Formula & Space group & Case & Functional & Remark & Result & measured \\
\hline
Heusler Ru$_{2}$VGa & - & (111) slab & r2SCAN meta-GGA & - & surface energy per unit area 3.1 J/m2 & - \\
InGaS$_{3}$ & #169 & (10$\bar{1}$0) slab & band alignment (HSE06, as a correction to r²SCAN+rVV10) & about 0.3 eV more on a face of like energy & hybrid-functional (HSE06) hole barrier ΔE$_{v}$ from CdTe for the most stable surface 0.98 eV & - \\
Cs$_{2}$PtAs$_{2}$ & #63 & (100) slab & r2SCAN meta-GGA & - & depth of the valence band maximum below the vacuum level in semilocal DFT 2.54 eV; semi-local DFT electron affinity (EA) 1.45 eV & - \\
L12 MnPd$_{3}$ & #221 & (111) slab & r2SCAN meta-GGA & - & surface energy per unit area 1.5 J/m2 & - \\
Y$_{2}$GeTe$_{4}$ & #227 & - & the study of doping limits (r²SCAN+rVV10, against HSE06's band edges) & - & depth of the n-type pinning level below the bottom of the conduction band 0.89 eV; E$_{pin}$(p-type) − E$_{VBM}$ -0.39 eV & - \\
Sr$_{9}$Ca$_{17}$CdO$_{27}$ & #160 & - & r2SCAN meta-GGA & - & theoretical density 4.18 g/cm³; energy above the lowest-energy combination of other phases 26 meV atom⁻¹; cohesive energy 5.44 eV/atom & - \\
cadmium indium selenide (CdIn$_{2}$Se$_{4}$) & #121 & - & r2SCAN meta-GGA & - & modulus of elasticity in shear 16 GPa; modulus of elasticity in tension 40 GPa & - \\
CsGaP & #14 & - & HSE06 hybrid DFT & - & calculated direct gap E$_{g}$^dir 1.63 eV & - \\
Ba$_{8}$W$_{16}$SiO$_{51}$(TeO$_{3}$)$_{7}$ & #8 & - & HSE06 hybrid DFT & - & calculated energy gap including spin-orbit interaction 3.96 eV & - \\
silver(II) nitrate (Ag(NO$_{3}$)$_{2}$) & #15 & - & r²SCAN+D4 & - & enthalpy of formation -0.2 eV/atom & - \\
ZrAu3 & Pmmn & (011) surface & GGA-PBEsol & - & electron work function 5.0 eV & - \\
molybdenum triboride (MoB$_{3}$) & #166 & (10$\bar{1}$2) slab & r2SCAN meta-GGA & - & surface energy per unit area 3.1 J/m2 & - \\
CuCd$_{2}$GaTe$_{4}$ & #82 & carriers: holes & HSE06 with spin-orbit coupling where it matters, averaged at 300 K, over all directions & - & direction-averaged hole mass from HSE06 0.46 m₀ & - \\
Ga$_{2}$Si$_{2}$O$_{7}$ & #15 & - & r²SCAN+rVV10, averaged at 300 K & - & ⟨m$_{h}$*⟩ 6.04 m₀ & - \\
chalcopyrite copper gallium telluride & - & - & HSE06 hybrid DFT & - & magnetic moment per atom 0.0 μB per atom & - \\
TlSr$_{16}$Co$_{7}$Nb$_{8}$O$_{48}$ & #225 & no spin & r²SCAN+U & - & calculated bandgap energy 2.3 eV & - \\
cuspidine-type La$_{4}$Ga$_{2}$O$_{9}$ & - & - & HSE06 with spin-orbit coupling where it matters, at 300 K & - & electron density-of-states effective mass (HSE06) 0.52 m₀ & - \\
CdIn$_{2}$SnAs$_{4}$ & #121 & start: HSE06 & G0W0 from HSE06 & - & lowest direct QP gap from one-shot GW starting from HSE06 0.60 eV; E$_{g}$^dir − E$_{g}$ (HSE06+G0W0) 0.00 eV & - \\
GdPdIn & #62 & (210) slab & r2SCAN meta-GGA & - & surface energy per unit area 1.0 J/m2 & - \\
Fe$_{15}$Pt$_{40}$Bi & #1 & - & r2SCAN meta-GGA & - & magnetic moment per atom 1.1 μB per atom & - \\
α-lead fluoride & - & - & r2SCAN meta-GGA & - & single-particle level of the hole polaron measured from the VBM 2.66 eV; E$_{ST}$ (hole) 1.056 eV & - \\
gadolinium dihydride (GdH$_{2}$) & #225 & $\mathrm{He_{i}}$ & r2SCAN meta-GGA & - & change in total cell magnetisation on addition of one helium atom 0.00 μB & - \\
Cu2Ga2SeS3 & C2 & - & r2SCAN meta-GGA & - & enthalpy of formation -0.7 eV/atom & - \\
Ba$_{7}$MgGa$_{32}$O$_{56}$ & #5 & - & r2SCAN meta-GGA & - & mean atomic volume 15 Å³ per atom & - \\
Na$_{2}$SnSe$_{3}$ & #14 & - & HSE06 hybrid DFT & - & calculated direct gap E$_{g}$^dir 2.30 eV; calculated energy gap including spin-orbit interaction 2.23 eV & - \\
InGaO3 & Ibca & - & r2SCAN meta-GGA & - & modulus of elasticity in shear 74 GPa; modulus of elasticity in tension 197 GPa & - \\
double perovskite Ba$_{2}$LuSbO$_{6}$ & - & - & HSE06 hybrid DFT & - & calculated bandgap energy 5.5 eV & - \\
A15 tungsten & - & (210) slab & r2SCAN meta-GGA & - & surface energy per unit area 3.7 J/m2 & W (bcc, Im-3m): mean surface energy 2.8 J/m² \\
NbMnP & #62 & (101) slab & r2SCAN meta-GGA & - & surface energy per unit area 2.4 J/m2 & - \\
Sn2Si2O7 & P-1 & - & HSE06 hybrid DFT & - & calculated bandgap energy 4.0 eV & - \\
CaAg$_{5}$In & #119 & (110) slab & RPA, on RPBE's structures & relaxed again to a volume 8% larger than its try's & CO adsorption energy (RPA) -0.26 eV & - \\
BeSnAsP & #9 & (31$\bar{1}$) slab & r²SCAN+rVV10 & - & surface energy per unit area 1.1 J/m2 & - \\